First-principles data

| crystal | case | functional | remark | adsorption energy, with more negative values meaning stronger binding [eV] | E_ads − E_ads(clean surface), positive if weaker [eV] |
|---|---|---|---|---|---|
| CoCp(CO)2 adsorbed on Si-terminated CoSi2(111) precovered with 2.0 (Cp) per nm² | A = 1.49 nm² | RPBE//rev-vdW-DF2 | the same calculation in rev-vdW-DF2 missed its lab check on clean surfaces; the search may have missed a lower arrangement of the layer | 0.48 | 0.43 |